## IrSn2 (space group Fm-3m, no. 225)
r2SCAN results
DOS near EF (about ±0.4 eV): 0.417 states/eV per atom

## Si4Ge3Sn (space group P3m1), neutral Si vacancy (next to 4 Si), 32-atom cell
LAK results
DOS near EF (about ±0.4 eV): 0.169 states/eV per atom

## KLaFeTaO6 (space group P4mm, no. 99), N atom occupying an O lattice site (N_O) (site 1 of 4), N doping level: 8.33%
r2SCAN results
remark: not the ground state
DOS near EF (about ±0.4 eV): 0.111 states/eV per atom
near-EF spin polarization: 42.37 %
net spin magnetic moment per cell: 8.721 μB
maximum site-projected spin moment: 3.447 μB

## L12 Pd3Pt (space group Pm-3m, no. 221)
AM05 results
remark: doubtful
DOS near EF (about ±0.4 eV): 1.611 states/eV per atom

## Nb5TeSeS2 (space group Cm, no. 8)
PBEsol results
DOS near EF (about ±0.4 eV): 0.546 states/eV per atom
mixing enthalpy with respect to C2/m Nb5Se2S2 and C2/m Nb5Te2S2: 6.394 meV atom⁻¹

## TiMn2 Laves phase
TPSS results
DOS near EF (about ±0.4 eV): 1.282 states/eV per atom

## WAs (space group P63mc), (10-10) surface, 10.5 Å film
PBE results
DOS near EF (about ±0.4 eV): 0.502 states/eV per atom

## Y2PCl3 (space group P4/mmm)
LDA results
remark: doubtful
DOS near EF (about ±0.4 eV): 0.234 states/eV per atom